First-principles data

At the RPBE ΔSCF on r2SCAN+rVV10 geometries level, a Ru atom (in HO4Ru; bonded to 4 O) of reacted RuO4 (turned into HO4Ru (with H from the slab, on Ru)) on Ru(0001), with a full layer of H in fcc hollows (coverage 0.99 per nm²) (remark: its lab check passed, but had no case like this; other products may be lower; less sure for a transition metal in a compound) shows a Ru 3d5/2 core-level binding energy relative to E_F (calibrated against one experimental peak) of 282.52 eV and a ruthenium 3d5/2 core-electron binding energy shift (ΔCEBE) from the same level in the substrate of 2.53 eV.